Computed values

formula & space group & functional & density of states at the Fermi level [per eV per atom] \\
\hline
Ca$_2$Pt$_2$AsP & Pmc2$_1$ & r2SCAN & 0.077 \\
Y$_3$Pd$_4$Zn$_7$ & C2/m & r2SCAN & 0.45 \\
Fe2Pt9Au & P4/mmm & r2SCAN & 0.72 \\
ScPtSi$_2$ & Cmcm & r2SCAN & 0.35 \\